Calculated properties

When monoclinic NaPb2MnBr8 (P2/m, no. 10) is calculated with HSE06 hybrid DFT, the calculated electronic band gap is 0.0 eV.

When orthorhombic PtRhO4 (Cmmm, no. 65) is calculated with r2SCAN meta-GGA, the ΔHf is -0.8 eV atom⁻¹.

When triclinic C16H18Cu3N2O18P4 (P-1, no. 2) is calculated with r²SCAN+rVV10, the elastic constant C45 is -1.1 GPa, the elastic constant C46 is -7.2 GPa and the elastic constant C56 is -1.9 GPa.

We ran r2SCAN meta-GGA on orthorhombic Mg2Ni2Zn (Immm, no. 71) and found that its electronic density of states at the Fermi level N(EF) is 0.43 per eV per atom.